RPBE on r²SCAN geometries run on B2 Nb1 (P6/mmm, #191), vacancy-mediated Au diffusion, on the Nb sublattice, in a pair with one Nb vacancy (remark: the same calculation in r2SCAN missed its lab check) finished: activation energy of diffusion at a fixed vacancy concentration = 4.63 eV
r²SCAN run on Al1 Ir1 (Pm-3m, #221), vacancy-mediated Ge diffusion, on the Ir sublattice, in a pair with one Ir vacancy (remark: this method missed its lab check; the ideal crystal is unstable in this method; an upper bound) finished: activation energy of diffusion at a fixed vacancy concentration = 4.57 eV
PBEsol on r²SCAN geometries run on NbC (Fm-3m), Ge migration by the vacancy mechanism, on C's site, paired with a vacancy of C (remark: the same calculation in r2SCAN missed its lab check; the ideal crystal is unstable in this method) finished: activation energy of diffusion at a fixed vacancy concentration = 3.29 eV
PBEsol on r²SCAN geometries run on Nb1 Si2 (P6222, #180), vacancy-mediated Mn diffusion, on the Nb sublattice, in a pair with one Nb vacancy (remark: the same calculation in r2SCAN missed its lab check; an upper bound; a lower path may be missing) finished: activation energy of diffusion at a fixed vacancy concentration = 4.62 eV
RPBE on r²SCAN geometries run on C1 Mo2 (Pbcn, #60), vacancy-mediated Zn diffusion, substituting for Mo, with an Mo vacancy partner, cell setting a < c < b (remark: the same calculation in r2SCAN missed its lab check) finished: activation energy of diffusion at a fixed vacancy concentration = 2.53 eV
RPBE on r²SCAN geometries run on Si1 Ti1 (Pnma, #62), vacancy-mediated Co diffusion, on the Si site, paired with a V_Si, axes b < c < a (remark: the same calculation in r2SCAN missed its lab check) finished: activation energy of diffusion at a fixed vacancy concentration = 2.37 eV
optB86b-vdW on r²SCAN geometries run on Al1 Ru1 (Pm-3m, #221), vacancy-mediated Ir diffusion, on the Al sublattice, in a pair with one Al vacancy (remark: the same calculation in r2SCAN missed its lab check; an upper bound; the vacancy wasn't relaxed in its final electronic state) finished: activation energy of diffusion at a fixed vacancy concentration = 2.82 eV
RPBE on r²SCAN geometries run on Ta2N (P-31m), La migration by the vacancy mechanism, on Ta's site, paired with a vacancy of Ta (remark: the same calculation in r2SCAN missed its lab check) finished: activation energy of diffusion at a fixed vacancy concentration = 3.19 eV
optB86b-vdW on r²SCAN geometries run on Rh1 Si1 (Pnma, #62), vacancy-mediated Cd diffusion, Si-substitutional, in a pair with V_Si, axes chosen so that c > a > b (remark: the same calculation in r2SCAN missed its lab check) finished: activation energy of diffusion at a fixed vacancy concentration = 0.69 eV
PBEsol on r²SCAN geometries run on C1 W2 (P-31m, #162), vacancy-mediated Hf diffusion, on the W sublattice, in a pair with one W vacancy (remark: the same calculation in r2SCAN missed its lab check) finished: activation energy of diffusion at a fixed vacancy concentration = 3.10 eV
RPBE on r²SCAN geometries run on Ir1 Si1 (Pnma, #62), vacancy-mediated Ni diffusion, Si-substitutional, in a pair with V_Si, axes chosen so that c > a > b (remark: the same calculation in r2SCAN missed its lab check; an upper bound) finished: activation energy of diffusion at a fixed vacancy concentration = 0.25 eV
PBEsol on r²SCAN geometries run on N1 Nb1 (P-6m2, #187), vacancy-mediated Fe diffusion, on the Nb sublattice, in a pair with one Nb vacancy (remark: the same calculation in r2SCAN missed its lab check) finished: activation energy of diffusion at a fixed vacancy concentration = 2.41 eV